Simulation summary

FeRh3Al2 (P4/mmm), ε_[100] = +3%, uniaxial / PBEsol / cell volume per atom 13.2 Å³/atom
Nb2Mo2CN3 (P2/m) / SevenNet-0 (machine-learned potential) / softest optical mode frequency at q = 0 (negative if unstable) -95.08 1/cm